Simulation summary

- In vacancy near the pseudomorphic In$_{0.5}$Ga$_{0.5}$As/InP(001) interface, 6.7 Å into the InP from interface 1, at a site bonded to 4 P, Fermi level at the VBM of In0.5Ga0.5As, against tetragonal In: hybrid DFT (HSE06) (remark: one site in one model; the defect moves or rebonds away from this site; a hybrid's energy for a metal is a doubtful reference; not checked against measurements) formation energy of the +3 charge state 3.32 eV, formation energy of the +2 charge state 3.54 eV, formation energy of the +1 charge state 3.05 eV, formation energy of the 0 charge state 3.89 eV
- HCO adsorbed on Ru(10-15) precovered with 5.9 C2H5 per nm², 1.35 nm² cell: optB88-vdW//rev-vdW-DF2 (remark: the same calculation in rev-vdW-DF2 missed its lab check on clean surfaces; the layer rearranges into a higher form than its reference, and a lower one may exist; the layer has a lower arrangement that the search missed; the search may have missed a lower arrangement of the layer) formation energy referenced to gas-phase CH$_4$, H$_2$O and H$_2$ 1.14 eV, change in adsorption energy relative to the clean surface (positive = weaker binding) 0.43 eV
- HCOO adsorbed on Rh(211) precovered with 1.7 (MeCp) per nm², 1.78 nm² cell: optB88-vdW//rev-vdW-DF2 (remark: the same calculation in rev-vdW-DF2 missed its lab check on clean surfaces; the layer has a lower arrangement that the search missed) formation energy referenced to gas-phase H$_2$O, CH$_4$ and H$_2$ 0.40 eV
- Ir(cyclo[CCHCHCHCH])(cod) adsorbed on Ir(100), cod: 1,5-cyclooctadiene: optB88-vdW//rev-vdW-DF2 (remark: the same calculation in rev-vdW-DF2 missed its lab check; an adsorbate's ring lies on the surface, and has nearly left its metal) formation energy (reference species: Ir(s), CH$_4$(g), H$_2$(g)) 9.62 eV
- a Ge vacancy near the interface of Al2O3 on Ge(001), 3.3 Å into the Ge from interface 1, the upper (001) face of Ge against Al2O3, at a site bonded to 4 Ge, Fermi level at the VBM of Ge, against Ge: DFT (r2SCAN) (remark: one site in one model; the defect moves or rebonds away from this site; its rebonding leaves an atom further out short of a bond; a charge may be bound only by the small cell; not checked against measurements) formation energy of the -1 charge state 1.90 eV
- PF2 adsorbed on Al-terminated NiAl(100): optB88-vdW//rev-vdW-DF2 (remark: the same calculation in rev-vdW-DF2 missed its lab check; an adsorbate has partly split) formation energy referenced to gas-phase HF, PH$_3$ and H$_2$ -3.56 eV
- a Si vacancy near the interface of SiO2 on 4H-SiC(1-100), 3.8 Å into the 4H-SiC from interface 2, at a site bonded to 4 C, Fermi level at the VBM of 4H-SiC, against Si: HISS (remark: one site in one model; the defect moves or rebonds away from this site; not checked against measurements) formation energy of the +2 charge state 4.06 eV, formation energy of the +1 charge state 5.44 eV, formation energy of the 0 charge state 7.63 eV
- SiHI2 adsorbed on Si-terminated MnP-type RhSi(011) (axes b < a < c) precovered with 4.4 PF3 per nm², 1.58 nm² cell: rev-vdW-DF2 (remark: this method missed its lab check on clean surfaces) formation energy referenced to gas-phase HI, SiH$_4$ and H$_2$ -1.58 eV
- SiH$_3$ on Si-terminated CoSi$_2$(111) with a preadsorbed CH$_3$ density of 5.4 × 10¹⁴ cm⁻², slab area 1.12 × 10⁻¹⁴ cm² per cell: optB88-vdW//rev-vdW-DF2 (remark: the same calculation in rev-vdW-DF2 missed its lab check on clean surfaces; the surface itself rearranges) formation energy (reference species: SiH$_4$(g), H$_2$(g)) -0.72 eV, change in adsorption energy relative to the clean surface (positive = weaker binding) 0.09 eV
- Rh(CO) adsorbate on the RhAl(110) slab with mixed Al–Rh termination and a pre-existing adlayer of 5.9 Al(CH$_3$) units per nm², slab area 1.01 × 10⁻¹⁴ cm² per cell: RPBE//rev-vdW-DF2 (remark: the same calculation in rev-vdW-DF2 missed its lab check on clean surfaces) formation energy referenced to solid Rh and gas-phase CH$_4$, H$_2$O and H$_2$ 0.27 eV, change in adsorption energy relative to the clean surface (positive = weaker binding) -1.53 eV
- SiH3SiHSiH3 adsorbed on Ru/Si-terminated CsCl-type RuSi(110) precovered with 3.1 PF3 per nm², 0.97 nm² cell: optB88-vdW//rev-vdW-DF2 (remark: the same calculation in rev-vdW-DF2 missed its lab check on clean surfaces; an adsorbate has partly split; an adsorbed state may be short-lived) formation energy (reference species: SiH$_4$(g), H$_2$(g)) -1.81 eV
- Mg_Al near the a-Al$_2$O$_3$/a-InGaZnO$_4$ interface, 0.5 Å into the amorphous Al2O3 from interface 2, at a site bonded to 4 O, Fermi level at the VBM of amorphous InGaZnO4, against hcp Mg and fcc Al: DFT (r2SCAN) (remark: one site in one model; not checked against measurements) formation energy of the -1 charge state 3.85 eV
- near-interfacial Ga_i defect in an a-Al$_2$O$_3$/a-InGa$_3$Zn$_2$O$_8$ stack, 2.3 Å into the amorphous InGa3Zn2O8 from interface 1, bonded to 4 O at charge +3, Fermi level at the VBM of amorphous InGa3Zn2O8, against α-Ga: DFT (r2SCAN) (remark: one site in one model; includes a wider rearrangement of the stack; not converged with the cell's size; an unsure charge correction; not checked against measurements) formation energy of the +3 charge state -6.49 eV
- acac adsorbed on Al-terminated RuAl(100) precovered with 7.4 Al per nm², 1.61 nm² cell, acac: acetylacetonate: optB88-vdW//rev-vdW-DF2 (remark: the same calculation in rev-vdW-DF2 missed its lab check on clean surfaces) formation energy referenced to gas-phase CH$_4$, H$_2$O and H$_2$ 2.12 eV